Computed values

crystal & space group & system & method & remark & result \\
\hline
the reaction SiH3SiHSiH3* → SiH3SiH* + SiH3* on Si-terminated CoSi2(111) & - & - & rev-vdW-DF2 & the saddle has no imaginary mode on a rigid slab & Si-Si distance in the transition state (breaking bond) 3.23 Å; net Bader charge on the adsorbate in the transition state 0.01 e; zero-point correction to the forward barrier 0.00 eV \\
(010) surface of fluorinated β-Ga$_{2}$O$_{3}$, 11.6 F atoms/nm² & - & reaction Ga(SCH3)3* → Ga vacancy + Ga(SCH3)3(g) at a top Ga atom (originally bonded to 3 F and 2 O), cell area 1.37 nm² & rev-vdW-DF2//r2SCAN+rVV10 & not checked against measurements; a state may be metastable; the surface is metastable, as it has a lower form & desorption energy of the etch product 4.46 eV \\
AlH(CH$_{3}$)$_{2}$(ads) → Al(CH$_{3}$)$_{2}$(ads) + H(ads) on RhAl(110) with mixed Al/Rh termination & - & - & r2SCAN+rVV10//rev-vdW-DF2 & this method puts whole depositions too far uphill; a bond is so stretched that an adsorbate may be little more than its pieces & reaction energy (each species adsorbed separately) -0.07 eV \\
bulk LaF3 & P-3c1 & etch reaction LaF3(s) + 2 H(Me2amd)(g) → LaF(Me2amd)2(g) + 2 HF(g) (Me2amd = N,N'-dimethylacetamidinate) & RPBE//r2SCAN+rVV10 & only r2SCAN+rVV10 has a lab check's verdict & overall reaction energy per atom removed 3.75 eV \\
MoO$_{2}$Cl$_{2}$ + N$_{2}$H$_{4}$ → MoO$_{2}$(NH$_{2}$NH)Cl + HCl (gas-phase protonolysis) & - & - & transition-state theory with Eckart tunneling on PBE0-D3(BJ)//ωB97X-D3(BJ) & the same calculation in ωB97M-V missed its lab check on rates & log10 of the rate constant in cm³ molecule⁻¹ s⁻¹ (100 °C, high-pressure limit) -16.6; log10 of the rate constant in cm³ molecule⁻¹ s⁻¹ (200 °C, high-pressure limit) -16.2; log10 of the rate constant in cm³ molecule⁻¹ s⁻¹ (300 °C, high-pressure limit) -16.0; log10 of the rate constant in cm³ molecule⁻¹ s⁻¹ (400 °C, high-pressure limit) -15.8 \\
bare TiN(100) & - & reaction Ru(chd)(CO)3 → C9H7O3Ru* + H* (by C-H scission, on the surface's metal atoms; Ru(chd)(CO)3 = tricarbonyl(1,3-cyclohexadiene)ruthenium) at a full inhibitor layer of butanethiol (bound by BuSH → C4H9S* + ½ H2; 5.6 per nm²), 1.78 nm² cell, gas at 10 Pa & transition-state theory on rev-vdW-DF2//r2SCAN+rVV10 & not checked against measurements; from a constrained structure, not a true saddle; its electronic state is in doubt; the inhibitors move aside, over an unknown barrier; the reference layer relaxed to a lower form; with estimated vibrations & Arrhenius activation energy of the reaction from the adsorbed state (250 °C) 5.49 eV; log10 of the rate constant of the reaction from the adsorbed state in s⁻¹ (250 °C) -40.6 \\
SiF$_{4}$ + AlH$_{3}$ → SiHF$_{3}$ + AlH$_{2}$F (gas-phase ligand exchange) & - & - & PW6B95-D3(BJ)//ωB97X-D3(BJ) & not checked against measurements & reaction enthalpy at 298 K -45.9 kJ/mol \\
the gas-phase dissociative ionization e⁻ + GaCl3(NCMe) → GaCl3 + MeCN⁺ + 2 e⁻ & - & NCMe: acetonitrile & r2SCAN-D4//ωB97X-D3(BJ) & not checked against measurements & thermochemical threshold energy at 0 K 12.61 eV \\